Simulation summary

According to HISS, a Si dangling bond (backed by three Si) near the interface of HfSiO4 on Si(001) (0.6 Å into the Si from interface 1, the upper (001) face of Si against HfSiO4, total charge 0, reaction: Si• + H2O → Si-OH + H) (remark: one path at one site in one model; the released atom ends up bonded, not free; an end point may not be fully relaxed; more than one step, with one saddle converged; not checked against measurements) has a transition-state energy relative to the isolated neutral dangling bond and gas-phase H₂O of 0.91 eV.
According to r²SCAN, an As dangling bond (backed by two Ga) near the interface of Al2O3 on As-terminated GaAs(001) (0.7 Å into the GaAs from interface 1, the upper As-terminated (001) face of GaAs against Al2O3, total charge 0, reaction: among the atoms of As• + H2O, a step that breaks O-H and forms As-H and Al-O) (remark: one path at one site in one model; a more direct path may be much lower; not checked against measurements) has a transition-state energy relative to the isolated neutral dangling bond and gas-phase H₂O of -0.45 eV.
According to RPBE, a Si DB (Si_3 back-bonded) near SiO₂/Si₀.₇₅Ge₀.₂₅(001), with Si₀.₇₅Ge₀.₂₅ strained to Si (0.8 Å into the Si0.75Ge0.25 from interface 2, total charge 0, reaction: Si• + H2O → Si-OH + H) (remark: one path at one site in one model; the bonds that change differ from those named; the released atom ends up bonded, not free; not checked against measurements) has a transition-state energy relative to the isolated neutral dangling bond and gas-phase H₂O of 1.32 eV and an energy of the final state with respect to the neutral dangling bond plus free H₂O of 0.52 eV.
According to HISS, a threefold-coordinated As with a dangling bond (bonded to one Al, one Ga and one In) near the interface of Al₂O₃ on As-terminated (001) In₀.₅Ga₀.₅As (1.1 Å into the In0.5Ga0.5As from interface 1, the upper As-terminated (001) face of In0.5Ga0.5As against Al2O3, total charge 0, reaction: among the atoms of As• + H2O, a step that breaks O-H and forms As-H) (remark: one path at one site in one model; a more direct path may be much lower; may include a change elsewhere in the stack; not checked against measurements) has a transition-state energy relative to the isolated neutral dangling bond and gas-phase H₂O of 0.06 eV.
According to r2SCAN+rVV10, the •Ga≡N3 defect near the Al₂O₃/Al₀.₂₅Ga₀.₇₅N(0001) interface (0.9 Å into the Al0.25Ga0.75N from interface 1, the Ga face, (0001), of Al0.25Ga0.75N against Al2O3, total charge 0, reaction: Ga• + H2O → Ga-OH + H) (remark: one path at one site in one model; the released atom ends up bonded, not free; not checked against measurements) has a transition-state energy relative to the isolated neutral dangling bond and gas-phase H₂O of 1.09 eV and an energy of the final state with respect to the neutral dangling bond plus free H₂O of 0.59 eV.